Calculations on SiCl<sub>4</sub> on an otherwise clean Co(0001) surface (associative (non-dissociative) adsorption at 1.19 nm⁻²) with r2SCAN+rVV10 (remark: at best metastable, as a reacted form is lower in r2SCAN+rVV10) yield a shortest nonbonded distance from Cl of the adsorbed species to Co of the substrate surface of 3.19 Å and a largest change in Si-Cl bond length on adsorption of 0.005 Å.